Within r²SCAN+rVV10, cubic Ba2BiHgO6 in Fm-3m is found to have a formation enthalpy of -1.73 eV per atom.
trigonal W4As2Se11 in P3 was studied in r²SCAN+rVV10, where its formation enthalpy equals -0.44 eV per atom.